{"compound": "O2/Ir(111) (θO = 1/2 ML)", "method": "PET-MAD (a learned potential, free layers: 2, layers: 4)", "O2 dissociation barrier [eV]": 0.00, "O2 dissociative adsorption energy [eV]": -3.16}
{"compound": "O2 interacting with a clean Pt(111) slab", "method": "the mean of r²SCAN and BEEF-vdW", "O2 dissociation barrier [eV]": 0.00, "O2 dissociative adsorption energy [eV]": -1.98, "work function before O2 arrives [eV]": 5.77}
{"compound": "O2 on O-precovered Co(0001) (θO = 3/8 ML, O adjacent to the pair)", "method": "r²SCAN (VASP)", "O2 dissociation barrier [eV]": 0.00, "O2 dissociative adsorption energy [eV]": -2.47, "work function before O2 arrives [eV]": 6.15}